adsorbed W2 cluster on fully passivated Si(100)-(2×1) with one Si–OH and one Si–H bond per dimer and every OH on the same side of the dimer row, energetically lowest form found, including reactive binding to the surface
functional: HSE06+D3(BJ)//r²SCAN+rVV10
remark: the same calculation in r2SCAN+rVV10 missed its lab check; an atom lies within the surface; it reacts with the surface, and a lower structure may well be missing
binding energy per atom against isolated adatoms (positive if bound): 0.67 eV
binding energy per atom against free atoms (positive if bound): 4.84 eV